{"formula": "PdNi", "sg": "No. 129", "xc": "PBE", "mass density [g/cc]": 10.38, "avg. NN distance r_NN [angstrom]": 2.534, "length of lattice vector a [angstrom]": 2.707, "c lattice constant [angstrom]": 7.211, "mean distance between the palladium site and the 12 closest atoms [angstrom]": 2.724}
{"formula": "α-moly disilicide", "sg": "No. 139", "xc": "PBE", "mass density [g/cc]": 6.196, "avg. NN distance r_NN [angstrom]": 2.605, "length of lattice vector a [angstrom]": 3.218, "c lattice constant [angstrom]": 7.875, "mean distance between the molybdenum site and the 10 closest atoms [angstrom]": 2.624, "experimental value": "density = 6.31 g/cm³ (given as specific gravity), a = 3.2, c = 7.8 Å (tetragonal)"}